When PbNbO$_3$ in Pm$\bar{3}$m is calculated with DFT-PBEsol, the density of states within about 0.2 eV of the Fermi energy is 0.396 states/eV per atom, the G$_{Hill}$ is 34.16 GPa, the Young's modulus E in the Hill approximation is 96.84 GPa, the elastic stiffness c11 is 348.1 GPa, the elastic stiffness c12 is 119.8 GPa and the elastic stiffness c44 is 10.43 GPa.